DFT results

Calculations on trigonal Mg2Al2Se3Te2 (space group P-3m1) with PBEsol+D3(BJ) yield a formation energy of -0.82 eV/atom.